Calculated properties

When IrNi (R-3m, No. 166) is calculated with r2SCAN, the magnitude of the spin contribution to the nickel magnetic moment in the presence of SOC is 0.84 Bohr magnetons, the magnitude of the spin contribution to the iridium magnetic moment in the presence of SOC is 0.37 Bohr magnetons and the net spin magnetic moment including spin–orbit interaction is 1.16 μB per formula unit.
We ran r2SCAN on Cm(OH)2Cl (P21/m) and found that its size of the spin moment μS per curium atom with spin-orbit interaction included is 6.31 Bohr magnetons.
When Rb3Y3PuSe8 (R-3m) is calculated with r²SCAN+rVV10, the magnitude of the spin contribution to the plutonium magnetic moment in the presence of SOC is 3.98 Bohr magnetons and the net spin magnetic moment including spin–orbit interaction is 3.88 μB per formula unit.
We ran r²SCAN+U on FeLi2TeO6 (P1, No. 1) and found that its magnitude of the spin contribution to the iron magnetic moment in the presence of SOC is 3.45 Bohr magnetons.
We ran r2SCAN on Sr3Np2PuN6 (C2/m) and found that its magnitude of the spin contribution to the neptunium magnetic moment in the presence of SOC is 2.39 Bohr magnetons, its magnitude of the spin contribution to the plutonium magnetic moment in the presence of SOC is 3.76 Bohr magnetons, its magnitude of the spin contribution to the nitrogen magnetic moment in the presence of SOC is 0.15 Bohr magnetons and its net spin magnetic moment including spin–orbit interaction is 9.58 μB per formula unit.
When Cr5Te4Se4 (C2/m, No. 12) is calculated with r2SCAN, the magnitude of the spin contribution to the tellurium magnetic moment in the presence of SOC is 0.22 Bohr magnetons, the magnitude of the spin contribution to the selenium magnetic moment in the presence of SOC is 0.17 Bohr magnetons and the net spin magnetic moment including spin–orbit interaction is 14.41 μB per formula unit.
When Mn4NbHf (P-3m1, No. 164) is calculated with r2SCAN, the magnitude of the spin contribution to the hafnium magnetic moment in the presence of SOC is 0.17 Bohr magnetons.
We ran r2SCAN on PuNi2Cs2S4 (C2/m, No. 12) and found that its magnitude of the spin contribution to the nickel magnetic moment in the presence of SOC is 1.07 Bohr magnetons, its magnitude of the spin contribution to the plutonium magnetic moment in the presence of SOC is 4.34 Bohr magnetons, its magnitude of the spin contribution to the sulfur magnetic moment in the presence of SOC is 0.13 Bohr magnetons and its net spin magnetic moment including spin–orbit interaction is 1.86 μB per formula unit.